Computed values

## monoclinic Hf1 Pt1 S4 [P2/m]
rev-vdW-DF2 results
shortest Hf nearest-neighbour distance: 2.536 angstrom
longest Hf–X distance (X = first-shell neighbor): 2.544 angstrom

## monoclinic Hf5 N5 O2 [C2/m]
DFT (PBE) results
shortest Hf nearest-neighbour distance: 2.115 angstrom
longest Hf–X distance (X = first-shell neighbor): 2.399 angstrom

## monoclinic Hf3 Se5 Te3 Zr1 [Pm]
PBE+D3(BJ) results
shortest Hf nearest-neighbour distance: 2.651 angstrom
longest Hf–X distance (X = first-shell neighbor): 2.883 angstrom

## monoclinic hafnium oxide [P21/c]
DFT (PBE) results
remark: doubtful
shortest Hf nearest-neighbour distance: 2.060 angstrom

## HfZr2TiO8 [P2]
DFT (r2SCAN) results
shortest Hf nearest-neighbour distance: 2.024 angstrom
longest Hf–X distance (X = first-shell neighbor): 2.141 angstrom

## monoclinic Hf1 O8 Ti2 Zr1 [Pm]
DFT (PBE) results
shortest Hf nearest-neighbour distance: 1.961 angstrom
longest Hf–X distance (X = first-shell neighbor): 2.093 angstrom

## monoclinic Ge1 Hf1 N4 Si1 [Cm]
DFT (PBE) results
shortest Hf nearest-neighbour distance: 2.029 angstrom
longest Hf–X distance (X = first-shell neighbor): 2.246 angstrom

## HfSnSe3Te [Cm]
PBE+D3(BJ) results
shortest Hf nearest-neighbour distance: 2.653 angstrom
longest Hf–X distance (X = first-shell neighbor): 2.963 angstrom

## monoclinic Hf3 N6 Ta1 Ti2 [C2/m]
DFT (r2SCAN) results
shortest Hf nearest-neighbour distance: 2.203 angstrom
longest Hf–X distance (X = first-shell neighbor): 2.212 angstrom

## monoclinic Hf1 Mo2 Ti1 [P2/m]
DFT (PBEsol) results
shortest Hf nearest-neighbour distance: 2.730 angstrom
longest Hf–X distance (X = first-shell neighbor): 3.221 angstrom

## monoclinic Hf1 Ir2 Ni1 Si4 [Pm]
DFT (PBE) results
shortest Hf nearest-neighbour distance: 2.629 angstrom
longest Hf–X distance (X = first-shell neighbor): 3.209 angstrom

## monoclinic Hf1 Sb6 Sr1 [Cm]
DFT (PBE) results
shortest Hf nearest-neighbour distance: 2.955 angstrom

## monoclinic tetratantalum hafnium pentacarbide [C2/m]
DFT (PBEsol) results
shortest Hf nearest-neighbour distance: 2.259 angstrom
longest Hf–X distance (X = first-shell neighbor): 2.265 angstrom

## monoclinic C2 Hf1 Si1 [Cm]
DFT (PBEsol) results
shortest Hf nearest-neighbour distance: 2.104 angstrom
longest Hf–X distance (X = first-shell neighbor): 2.222 angstrom

## monoclinic C1 Hf1 N1 Ti1 [Pm]
DFT (r2SCAN) results
shortest Hf nearest-neighbour distance: 2.190 angstrom
longest Hf–X distance (X = first-shell neighbor): 2.293 angstrom

## HfTi3Si3Ge [Pm]
DFT (PBEsol) results
shortest Hf nearest-neighbour distance: 2.604 angstrom
longest Hf–X distance (X = first-shell neighbor): 2.909 angstrom